DFT results

Q: What does DFT (r2SCAN) give for Fe5Mn3 (space group I4/mmm)?
A: The E_form is 0.19 eV atom⁻¹.

Task: estimate the SevenNet-l3i5 (machine-learned potential) result for Mn4Pt2CuAg (space group C222).
Answer: E_form -0.05 eV atom⁻¹

Task: estimate the DFT (r2SCAN) result for LaBiO3 (space group P-3m1) (using the YBiO3 cell parameters) (remark: doubtful).
Answer: average electron effective mass 0.82 m_e

Q: What does HSE06+D3 give for ScInTe3 (space group Cmc21) (-4.5% axial strain in the [100] direction)?
A: The average Poisson strain is 1.141 %.

Q: What does DFT (r2SCAN) give for Nb2Mn3Pd (space group P63/mmc)?
A: The E_form is 0.06 eV atom⁻¹.

Task: estimate the MACE-MPA-0 (machine-learned potential) result for Ni3In2 (space group P-3m1).
Answer: lowest zone-center optical phonon frequency (negative if imaginary) 95.93 cm^-1

Q: What does DFT (r2SCAN) give for Mn4NiC2As (space group P-6m2) (+1.6% (11-20) biaxial strain, out-of-plane dimension fixed)?
A: The total magnetic moment per atom is 1.46 μB/atom.

Task: estimate the PET-MAD-S 1.6 (machine-learned potential) result for TaNb2MoW12 (space group Fmmm) (under 16 GPa).
Answer: V/N 15.2 A^3/atom

Task: estimate the r2SCAN+D3(BJ) result for Al6Sn5 (space group R-3c) (remark: doubtful).
Answer: average electron effective mass 0.08 m_e

Task: estimate the DFT-PBEsol result for Cd2ZnSSe2 (space group Cmc21) (+2.4% [100] uniaxial strain, lateral dimensions fixed).
Answer: hole conductivity effective mass (directional harmonic mean) 0.247 m_e, ΔE vs. the undeformed cell 3.336 meV/atom and uniaxial stress (tension positive) 2.021 GPa

Task: estimate the PBE0 result for HfZr2S6 (space group P-31m).
Answer: calculated direct band gap 3.125 eV

Task: estimate the r2SCAN+D3(BJ)-ATM result for C6H12Se2 (space group P-1) (under 2 GPa).
Answer: average electron effective mass 2.28 m_e